First-principles data

1. hydrogenated a-SiCN containing 21 atom % H (Si₄₆N₃₂C₂₆H₂₈ supercell), reaction Si-N + H2 → Si-H + H-N of one molecule with one Si-N bond, bond selected as typical, Si–N distance 1.79 Å, first shell of 4 N for the attacked Si and 3 Si for the leaving N, Si–N–Si angles involving the bond 115°, 124°: transition-state theory on r²SCAN+rVV10 (remark: not checked against measurements; the glass is a bond-switching model; this glass's gap and easiest reactions may be those of defects; no tunnelling or back reaction) log10 of the first-order rate constant in s⁻¹ at 400 °C for a molecule adjacent to the bond -1.9, reaction rate per bond at 400 °C in equilibrium with a gas reservoir at 1 bar (log10 of the value in s⁻¹) -12.0, log10 of the first-order rate constant in s⁻¹ at 900 °C for a molecule adjacent to the bond 4.1, reaction rate per bond at 900 °C in equilibrium with a gas reservoir at 1 bar (log10 of the value in s⁻¹) -4.1
2. amorphous InGaZnO4, reaction Ga-O + NH3 → Ga-NH2 + H-O of one molecule with one Ga-O bond, at one 1.84 Å bond picked as typical, with the attacked Ga bonded to 4 O, and the leaving O to 2 Ga and 1 Zn at angles of 115° and 122° to the bond: transition-state theory on r²SCAN+rVV10 (remark: not checked against measurements; a learned potential made the glass; other bonds change too; may be several orders of magnitude too high; the search is unsure in glasses with a metal; includes the molecule's move from another atom, where it may react more easily; the attacked bond doesn't fully break; no tunnelling or back reaction) log10 of the first-order rate constant in s⁻¹ at 25 °C for a molecule adjacent to the bond -1.1
3. F in-diffusion at Si/Ti-terminated Ti₅Si₃(0001), weakest-bound atom of a 4.2 atoms/nm² F adlayer (2 per supercell), from its preferred adsorption site to its preferred subsurface site in the top 2.15 Å, others still adsorbed: rev-vdW-DF2 + harmonic transition-state theory (remark: not checked against measurements; the saddle leads to a state with another adatom moved) rate constant at 200 °C expressed as log₁₀(k/s⁻¹) -4.6, rate constant at 300 °C expressed as log₁₀(k/s⁻¹) -1.7, rate constant at 400 °C expressed as log₁₀(k/s⁻¹) 0.4
4. amorphous SiO₂ with one OH group per six Si atoms (Si₃₆O₇₅H₆ model), reaction Si-O + CH3OH → Si-OCH3 + H-O of one molecule with one Si-O bond, attack on Si bonded to 4 O, cleaving one 1.61 Å bond to O that bridges 2 Si at 141°, site chosen for low product energy: transition-state theory on r²SCAN+rVV10 (remark: not checked against measurements; the glass is a bond-switching model; may be several orders of magnitude too high; no tunnelling or back reaction) log10 of the first-order rate constant in s⁻¹ at 25 °C for a molecule adjacent to the bond 0.5, reaction rate per bond at 25 °C in equilibrium with a gas reservoir at 1 bar (log10 of the value in s⁻¹) -4.5
5. B out-diffusion at the Co/Si-terminated CoSi₂(110) surface, absorbed B (up to 2.15 Å deep) to adsorbed, each in its lowest-energy site, 1.2 atoms/nm²: RPBE + harmonic transition-state theory on rescaled rev-vdW-DF2 geometries and vibrations (remark: not checked against measurements; a host atom moved far off its site) rate constant at 200 °C expressed as log₁₀(k/s⁻¹) 9.5, rate constant at 300 °C expressed as log₁₀(k/s⁻¹) 10.1, rate constant at 400 °C expressed as log₁₀(k/s⁻¹) 10.5
6. N out-diffusion at the Co/Si-terminated CoSi(100) surface, 1.3 N/nm², most stable site at 2.15–4.3 Å depth → most stable site at depth ≤ 2.15 Å: RPBE + harmonic transition-state theory on rescaled rev-vdW-DF2 geometries and vibrations (remark: not checked against measurements; a lower route may have been missed) rate constant at 200 °C expressed as log₁₀(k/s⁻¹) 3.1, rate constant at 300 °C expressed as log₁₀(k/s⁻¹) 4.9, rate constant at 400 °C expressed as log₁₀(k/s⁻¹) 6.1
7. out-diffusion of nitrogen at the (101̄0) face of ruthenium, subsurface (up to 2.15 Å deep) → surface, most stable site of each, for the weakest-bound N at 10.1 atoms/nm² (7/cell), others still adsorbed: RPBE + harmonic transition-state theory on rescaled rev-vdW-DF2 geometries and vibrations (remark: not checked against measurements; metastable, as a structure with another adatom moved lies lower; the saddle leads to a state with another adatom moved) rate constant at 200 °C expressed as log₁₀(k/s⁻¹) 10.0, rate constant at 300 °C expressed as log₁₀(k/s⁻¹) 10.6, rate constant at 400 °C expressed as log₁₀(k/s⁻¹) 11.0
8. F out-diffusion at Si-terminated ZrSi₂(021), axes c < a < b, the most weakly bound atom of an adsorbed layer of 9.8 F atoms/nm² (6 per cell), with the others left on the surface, from its most stable site up to 2.58 Å deep to that on the surface: RPBE + harmonic transition-state theory on rescaled rev-vdW-DF2 geometries and vibrations (remark: not checked against measurements; metastable, as a structure with a displaced host atom lies lower; a whole plane shifted sideways, so it may depend on the slab's size; a lower minimum on the inner side makes the barrier from there higher; the saddle leads to a state with another adatom moved) rate constant at 200 °C expressed as log₁₀(k/s⁻¹) 1.7, rate constant at 300 °C expressed as log₁₀(k/s⁻¹) 3.6, rate constant at 400 °C expressed as log₁₀(k/s⁻¹) 5.0
9. N out-diffusion at Al-terminated NiAl(100), 1.5 N/nm², most stable site at 2.15–4.3 Å depth → most stable site at depth ≤ 2.15 Å: r²SCAN+rVV10 + harmonic transition-state theory on rescaled rev-vdW-DF2 geometries and vibrations (remark: not checked against measurements; run without spin, though it may be magnetic) rate constant at 200 °C expressed as log₁₀(k/s⁻¹) 8.2, rate constant at 300 °C expressed as log₁₀(k/s⁻¹) 9.0, rate constant at 400 °C expressed as log₁₀(k/s⁻¹) 9.6
10. vitreous SrTiO₃, reaction Sr-O + NH3 → Sr-NH2 + H-O of one molecule with one Sr-O bond, single typical site, bond length 2.5 Å, first shell of target Sr: 8 O, of leaving O: 1 Ti and 3 Sr, angles to the bond at O: 94°, 106°, 114°: transition-state theory on r²SCAN+rVV10 (remark: not checked against measurements; a learned potential made the glass; other bonds change too; may be several orders of magnitude too high; the search is unsure in glasses with a metal; no tunnelling or back reaction) log10 of the first-order rate constant in s⁻¹ at 25 °C for a molecule adjacent to the bond 1.3, reaction rate per bond at 25 °C in equilibrium with a gas reservoir at 1 bar (log10 of the value in s⁻¹) -21.0
11. O out-diffusion at Si-terminated TaSi₂(101̄2), subsurface (up to 2.15 Å deep) → surface, most stable site of each, for the weakest-bound O at 9.8 atoms/nm² (10/cell), others still adsorbed: BEEF-vdW + harmonic transition-state theory on rescaled rev-vdW-DF2 geometries and vibrations (remark: not checked against measurements; a whole plane shifted sideways, so it may depend on the slab's size) rate constant at 200 °C expressed as log₁₀(k/s⁻¹) -13.2, rate constant at 300 °C expressed as log₁₀(k/s⁻¹) -8.7, rate constant at 400 °C expressed as log₁₀(k/s⁻¹) -5.4
12. BPSG dielectric containing three boron and two phosphorus atoms per 14 silicon atoms (represented by Si₂₈B₆P₄O₇₅), reaction B-O + CH3OH → B-OCH3 + H-O of one molecule with one B-O bond, B–O scission at a site chosen as representative, 1.36 Å bond, target B bound to 3 O, leaving-group O shared by 1 B and 1 Si with a bridging angle of 124°: transition-state theory on r²SCAN+rVV10 (remark: not checked against measurements; the glass is a bond-switching model; may be several orders of magnitude too high; no tunnelling or back reaction) log10 of the first-order rate constant in s⁻¹ at 25 °C for a molecule adjacent to the bond -19.5, reaction rate per bond at 25 °C in equilibrium with a gas reservoir at 1 bar (log10 of the value in s⁻¹) -19.5
13. inward diffusion of F at hexagonal MoSi₂(101̄1) terminated by Si, adsorbed fluorine at 9.8 atoms per nm² (7 per cell), only the most loosely bound atom below the surface, moving from its most favorable site at most 2.15 Å deep to the most favorable one between 2.15 and 4.3 Å deep: r²SCAN+rVV10 + harmonic transition-state theory on rescaled rev-vdW-DF2 geometries and vibrations (remark: not checked against measurements; a whole plane shifted sideways, so it may depend on the slab's size) rate constant at 200 °C expressed as log₁₀(k/s⁻¹) 0.7, rate constant at 300 °C expressed as log₁₀(k/s⁻¹) 2.8, rate constant at 400 °C expressed as log₁₀(k/s⁻¹) 4.3
14. H out-diffusion at the ferromagnetic Ni(100) surface, absorbed H (up to 2.15 Å deep) to adsorbed, each in its lowest-energy site, 1.8 atoms/nm², over-barrier hopping only: RPBE + harmonic transition-state theory on rescaled rev-vdW-DF2 geometries and vibrations (remark: the same calculation in rev-vdW-DF2 missed its lab check) rate constant at 200 °C expressed as log₁₀(k/s⁻¹) 9.1, rate constant at 300 °C expressed as log₁₀(k/s⁻¹) 9.8, rate constant at 400 °C expressed as log₁₀(k/s⁻¹) 10.3
15. O migration toward the surface in the Si/Ti-terminated C54-TiSi₂(131) slab, axes a < b < c, the most weakly bound atom of an adsorbed layer of 9.5 O atoms/nm² (7 per cell), with the others left on the surface, from its most stable site up to 2.15 Å deep to that on the surface: RPBE + harmonic transition-state theory on rescaled rev-vdW-DF2 geometries and vibrations (remark: not checked against measurements) rate constant at 200 °C expressed as log₁₀(k/s⁻¹) 6.0, rate constant at 300 °C expressed as log₁₀(k/s⁻¹) 7.2, rate constant at 400 °C expressed as log₁₀(k/s⁻¹) 8.1
16. out-diffusion of fluorine at the (110) face of tungsten, subsurface (up to 2.15 Å deep) → surface, most stable site of each, for the weakest-bound F at 10.5 atoms/nm² (6/cell), others still adsorbed: BEEF-vdW + harmonic transition-state theory on rescaled rev-vdW-DF2 geometries and vibrations (remark: not checked against measurements; the saddle leads to a state with another adatom moved) rate constant at 200 °C expressed as log₁₀(k/s⁻¹) 11.9, rate constant at 300 °C expressed as log₁₀(k/s⁻¹) 12.1, rate constant at 400 °C expressed as log₁₀(k/s⁻¹) 12.2
17. B in-diffusion at Ir(211) (stepped surface), 1.4 boron atoms nm⁻², surface to subsurface (depth ≤ 2.15 Å), most stable site in each region: BEEF-vdW + harmonic transition-state theory on rescaled rev-vdW-DF2 geometries and vibrations (remark: not checked against measurements; the saddle leads to a state with a displaced host atom) rate constant at 200 °C expressed as log₁₀(k/s⁻¹) -4.5, rate constant at 300 °C expressed as log₁₀(k/s⁻¹) -1.4, rate constant at 400 °C expressed as log₁₀(k/s⁻¹) 0.7
18. vitreous ZnSnO₃, reaction Zn-O + NH3 → Zn-NH2 + H-O of one molecule with one Zn-O bond, local environment of one typical 2.1 Å bond: 6 O around the attacked Zn, 3 Zn and 1 Sn around the departing O, with angles of 89°, 107° and 148° to the bond at the latter: transition-state theory on r²SCAN+rVV10 (remark: not checked against measurements; a learned potential made the glass; other bonds change too; may be several orders of magnitude too high; the search is unsure in glasses with a metal; includes the molecule's move from another atom, where it may react more easily; no tunnelling or back reaction) log10 of the first-order rate constant in s⁻¹ at 25 °C for a molecule adjacent to the bond 5.9
19. out-diffusion of oxygen at the (111) face of palladium, 5.0 at./nm² of adsorbed O (3 per simulation cell), weakest-bound atom migrating from the deeper (2.15–4.3 Å) to the shallower (≤ 2.15 Å) subsurface region, most stable site in each, others as surface spectators: BEEF-vdW + harmonic transition-state theory on rescaled rev-vdW-DF2 geometries and vibrations (remark: not checked against measurements) rate constant at 200 °C expressed as log₁₀(k/s⁻¹) 3.9, rate constant at 300 °C expressed as log₁₀(k/s⁻¹) 5.5, rate constant at 400 °C expressed as log₁₀(k/s⁻¹) 6.6
20. vitreous LaAlO₃, reaction Al-O + H2O → Al-OH + H-O of one molecule with one Al-O bond, local environment of one typical 1.75 Å bond: 4 O around the attacked Al, 2 Al and 2 La around the departing O, with angles of 85°, 121° and 126° to the bond at the latter: transition-state theory on r²SCAN+rVV10 (remark: not checked against measurements; a learned potential made the glass; other bonds change too; may be several orders of magnitude too high; the search is unsure in glasses with a metal; includes the molecule's move from another atom, where it may react more easily; no tunnelling or back reaction) log10 of the first-order rate constant in s⁻¹ at 25 °C for a molecule adjacent to the bond 2.1
21. vitreous WO₃, reaction W-O + HBr → W-Br + H-O of one molecule with one W-O bond, a single typical 1.91 Å bond between the attacked W (bound to 5 O) and the leaving O (bound to 2 W, bond angle 108°): transition-state theory on r²SCAN+rVV10 (remark: not checked against measurements; a learned potential made the glass; its cells are open ones, with large voids; may be several orders of magnitude too high; the search is unsure in glasses with a metal; the attacked bond doesn't fully break; no tunnelling or back reaction) log10 of the first-order rate constant in s⁻¹ at 25 °C for a molecule adjacent to the bond 0.0, reaction rate per bond at 25 °C in equilibrium with a gas reservoir at 1 bar (log10 of the value in s⁻¹) 0.0
22. inward diffusion of O at the Pt(111) surface, the most weakly bound atom of an adsorbed layer of 10.6 O atoms/nm² (5 per cell), with the others left on the surface, from its most stable site up to 2.15 Å deep to that 2.15 to 4.3 Å deep: RPBE + harmonic transition-state theory on rescaled rev-vdW-DF2 geometries and vibrations (remark: not checked against measurements; the layer reconstructs the surface, and other reconstructions may be lower; the saddle leads to a state with a displaced host atom) rate constant at 200 °C expressed as log₁₀(k/s⁻¹) 2.8, rate constant at 300 °C expressed as log₁₀(k/s⁻¹) 4.6, rate constant at 400 °C expressed as log₁₀(k/s⁻¹) 5.9
23. bulkward diffusion of F at ε-TaN(101̄1) (N termination), 1.2 fluorine atoms nm⁻², surface to subsurface (depth ≤ 2.15 Å), most stable site in each region: r²SCAN+rVV10 + harmonic transition-state theory on rescaled rev-vdW-DF2 geometries and vibrations (remark: not checked against measurements; rough, as the saddle is mainly a motion of other atoms; the saddle leads to a state with a displaced host atom) rate constant at 200 °C expressed as log₁₀(k/s⁻¹) -40.6, rate constant at 300 °C expressed as log₁₀(k/s⁻¹) -31.4, rate constant at 400 °C expressed as log₁₀(k/s⁻¹) -24.9
24. N in-diffusion at Mo(321) (stepped surface), weakest-bound atom of a 5.4 atoms/nm² N adlayer (3 per supercell), from its preferred adsorption site to its preferred subsurface site in the top 2.15 Å, others still adsorbed: RPBE + harmonic transition-state theory on rescaled rev-vdW-DF2 geometries and vibrations (remark: not checked against measurements; a whole plane shifted sideways, so it may depend on the slab's size; the highest saddle may be that of a move along the surface; the saddle leads to a state with another adatom moved) rate constant at 200 °C expressed as log₁₀(k/s⁻¹) -6.5, rate constant at 300 °C expressed as log₁₀(k/s⁻¹) -3.1, rate constant at 400 °C expressed as log₁₀(k/s⁻¹) -0.7
25. hydrogenated amorphous silicon carbide (SiC:H) with 42% H (modelled as Si40C44H60), reaction Si-Si + CH3OH → Si-OCH3 + H-Si of one molecule with one Si-Si bond, at one 2.39 Å bond picked for a low transition state, with the attacked Si bonded to 2 C and 2 Si, and the leaving Si to 1 H, 2 C and 1 Si at angles of 98°, 116° and 116° to the bond: transition-state theory on r²SCAN+rVV10 (remark: not checked against measurements; the glass is a bond-switching model; may be several orders of magnitude too high; no tunnelling or back reaction) log10 of the first-order rate constant in s⁻¹ at 25 °C for a molecule adjacent to the bond -11.4, reaction rate per bond at 25 °C in equilibrium with a gas reservoir at 1 bar (log10 of the value in s⁻¹) -24.5
26. outward diffusion of C at the Al-terminated Al3Ta(110) surface, 1.4 C atoms/nm², from its most stable site up to 2.15 Å deep to that on the surface: rev-vdW-DF2 + harmonic transition-state theory (remark: not checked against measurements) rate constant at 200 °C expressed as log₁₀(k/s⁻¹) -5.7, rate constant at 300 °C expressed as log₁₀(k/s⁻¹) -2.4, rate constant at 400 °C expressed as log₁₀(k/s⁻¹) -0.1
27. penetration of atomic carbon into the aluminum-terminated (110) surface of Al₃Ti, 1.4 C/nm², most stable site at depth ≤ 2.15 Å → most stable site at 2.15–5 Å depth: rev-vdW-DF2 + harmonic transition-state theory (remark: not checked against measurements; a whole plane shifted sideways, so it may depend on the slab's size) rate constant at 200 °C expressed as log₁₀(k/s⁻¹) -9.0, rate constant at 300 °C expressed as log₁₀(k/s⁻¹) -5.2, rate constant at 400 °C expressed as log₁₀(k/s⁻¹) -2.4
28. OSG (SiCOH) with one methyl group per three Si atoms (modeled as Si₃₀C₁₀O₅₅H₃₀), reaction Si-CH3 + HBr → Si-Br + CH4 of one molecule with one Si-CH3 bond, one bond chosen as representative, 1.83 Å long, coordination 3 O + 1 C at the attacked Si and 3 H + 1 Si at the leaving C, angles to the bond at that C 109°, 111°, 112°: transition-state theory on r²SCAN+rVV10 (remark: not checked against measurements; the glass is a bond-switching model; may be several orders of magnitude too high; no tunnelling or back reaction) log10 of the first-order rate constant in s⁻¹ at 25 °C for a molecule adjacent to the bond -20.2, reaction rate per bond at 25 °C in equilibrium with a gas reservoir at 1 bar (log10 of the value in s⁻¹) -24.5
29. amorphous HfSiO4, reaction Si-O + NH3 → Si-NH2 + H-O of one molecule with one Si-O bond, at one 1.62 Å bond picked as typical, with the attacked Si bonded to 4 O, and the leaving O to 2 Si at an angle of 138° to the bond: transition-state theory on r²SCAN+rVV10 (remark: not checked against measurements; a learned potential made the glass; other bonds change too; may be several orders of magnitude too high; the search is unsure in glasses with a metal; includes the molecule's move from another atom, where it may react more easily; no tunnelling or back reaction) log10 of the first-order rate constant in s⁻¹ at 25 °C for a molecule adjacent to the bond -24.3
30. B in-diffusion at Rh(211) (stepped surface), 1.4 boron atoms nm⁻², surface to subsurface (depth ≤ 2.15 Å), most stable site in each region: BEEF-vdW + harmonic transition-state theory on rescaled rev-vdW-DF2 geometries and vibrations (remark: not checked against measurements) rate constant at 200 °C expressed as log₁₀(k/s⁻¹) 3.3, rate constant at 300 °C expressed as log₁₀(k/s⁻¹) 5.0, rate constant at 400 °C expressed as log₁₀(k/s⁻¹) 6.2
31. N out-diffusion at the Al/Ru-terminated RuAl(110) surface, 1.3 N/nm², most stable site at 2.15–4.3 Å depth → most stable site at depth ≤ 2.15 Å: rev-vdW-DF2 + harmonic transition-state theory (remark: not checked against measurements) rate constant at 200 °C expressed as log₁₀(k/s⁻¹) -1.1, rate constant at 300 °C expressed as log₁₀(k/s⁻¹) 1.4, rate constant at 400 °C expressed as log₁₀(k/s⁻¹) 3.2
32. vitreous Nb₂O₅, reaction Nb-O + CH3OH → Nb-OCH3 + H-O of one molecule with one Nb-O bond, local geometry of one bond selected for a low transition state: length 3.39 Å, Nb–O–Nb angles involving it 113° and 134°, 5 O nearest neighbours at the attacked Nb, 2 Nb at the leaving O: transition-state theory on r²SCAN+rVV10 (remark: not checked against measurements; a learned potential made the glass; other bonds change too; the search is unsure in glasses with a metal; rough, as the saddle's unstable mode wasn't resolved; the attacked bond doesn't fully break; no tunnelling or back reaction) log10 of the first-order rate constant in s⁻¹ at 400 °C for a molecule adjacent to the bond 11.3, log10 of the first-order rate constant in s⁻¹ at 900 °C for a molecule adjacent to the bond 12.1